Calculated properties

antipolar orthorhombic (Pbca) ZrO2 with Pr on 18.8% of the cation sites and compensating vacancies on 4.69% of the O sites (stress-free, one quasi-random Zr26Pr6O61 cell) was studied in PBEsol (remark: not checked against measurements), where its energy referenced to the monoclinic P2_1/c phase equals -2.5 meV per formula unit.